First-principles data

crystal, symmetry, system, theory, remark, result
galena (PbS), -, "platinum replacing lead (PtPb), with the pure elements as reservoirs", r²SCAN+rVV10 with HSE06 band edges, not checked against measurements, ΔHf (EF = E_VBM + Eg/2) 2.05 eV; stable charge state q at midgap EF -2 e
"SiO2(101) (α-cristobalite, single SiOH: 4.9 nm⁻²)", -, "C atom (in C4H10O2Sb; bonded to 2 H, O and C; C-O 1.43 Å, C-C 1.51 Å) of the adsorbed product of the step O-H* + Sb(OEt)3 → O-Sb(OEt)2* + EtOH, coverage 0.61 per nm²", HSE06 ΔSCF on r²SCAN+rVV10 geometries, "its lab check passed, but had no case like this; the product may have lower forms; less sure, as electrons probably drifted into a level that the hole pulls down", "C 1s core ionization energy (relative to the vacuum level of the surface with no adsorbate, calibrated using one experimental peak) 291.50 eV"
Zr, P6_3/mmc, "Zn_Zr at the prismatic ⟨a⟩ edge dislocation, Burgers vector 1/3⟨11-20⟩, line along [0001], glide plane (1-100), one defect per 10.2 Å of line", PBEsol, -, dNN(Zn) in the bulk 3.08 Å; Löwdin atomic charge on Zn (bulk) 1.04 e
a-InGaZnO (In:Ga:Zn = 10:1:1), -, "O atom (bonded to 4 In; 3.31 Å from the defect) at an O vacancy (charge +2; the missing O was bonded to 3 In and 1 Ga; nearest metals Ga at 2.0 Å, In at 2.3 Å, In at 2.4 Å, In at 2.9 Å and In at 3.5 Å)", HSE06 on r²SCAN geometries, such values missed their lab check; a learned potential made the glass; includes a lasting rearrangement of the glass, C_Q (e²qQ/h) of ¹⁷O -2.79 MHz
clean Rh(111) single-crystal surface, -, "ordered monolayer of the phosphonic acid C18H39O3P (R-PO(OH)2 → RPO3H* + ½ H2, R = octadecyl), 4.6 molecules per nm², 2 per cell", rev-vdW-DF2, this kind of calculation missed its lab check, "z_max(molecules) − z_max(uncoated surface), excluding H atoms 22.1 Å"
reaction CO2* → CO* + O* on Ni/Si-terminated NiSi(111) precovered with 8.6 CO per nm², -, 1.16 nm² cell, rev-vdW-DF2, "this method missed its lab check on clean surfaces' barriers; the layer rearranges into a higher form than its reference, and a lower one may exist", Ea from the adsorbed reactant 0.38 eV
NiSi2, Fm-3m, "dissolved Rh, rich limits set by the pure elements or spontaneous vacancies, ignoring other compounds", PBEsol on r²SCAN geometries, the same calculation in r2SCAN missed its lab check; may not be converged with the cell's size; this route is in doubt, "Q (V_Si mechanism, equilibrium, Ni-rich, from the most stable site) 1.93 eV; activation energy for Si-vacancy-mediated diffusion at equilibrium under Si-rich conditions, referenced to the most stable site 3.61 eV"
reaction Mo((CH3)3CNH)((CH3)3CN)N* + H* → Mo((CH3)3CN)N* + (CH3)3CNH2* on Mo/N-terminated β-Mo2N(001), -, -, harmonic transition-state theory on RPBE//rev-vdW-DF2, "the barrier may be far too high, as the path may not begin at the reactant's lowest pose; only an estimate, as no saddle converged", "lg(kf/s⁻¹) at 200 °C, site-normalised, unit coverages -3.4; lg(kf/s⁻¹) at 300 °C, site-normalised, unit coverages -0.2; lg(kf/s⁻¹) at 400 °C, site-normalised, unit coverages 2.0"
interstitial H in amorphous In-Si-Zn oxide (In:Si:Zn = 3:1:2), -, 145-atom sample no. 4, HSE06 (relaxed in HSE06) + transition-state theory with r²SCAN prefactors, "a learned potential made the glass; the activation energy is too high, to judge by measurements on In-Ga-Zn oxides", base-10 logarithm of the defect diffusivity in cm²/s at 100 °C in the +1 charge state -16.7; base-10 logarithm of the defect diffusivity in cm²/s at 200 °C in the +1 charge state -13.4; base-10 logarithm of the defect diffusivity in cm²/s at 300 °C in the +1 charge state -11.3; base-10 logarithm of the defect diffusivity in cm²/s at 400 °C in the +1 charge state -9.9
H_1 on Hf(0001), -, -, PBEsol, not checked against measurements, "Ead, free-atom reference (negative for exothermic adsorption) -3.491 eV"
regular O atom near the interface of SiO2 on 4H-SiC(1-100), -, "1.2 Å into the amorphous SiO2 from interface 2, total charge +1, reaction: H in a bond of the channel → H on the interface's O", r2SCAN, one path at one site in one model; not checked against measurements, forward activation energy 1.37 eV; barrier height for the reverse reaction 2.08 eV; reaction energy (negative = exothermic) -0.71 eV
dissociation of adsorbed NiCl2 into NiCl* and Cl* on Al-terminated Ni2Al3(10-11), -, -, RPBE//rev-vdW-DF2, this method puts whole depositions too far uphill, reaction energy with each species adsorbed separately -0.29 eV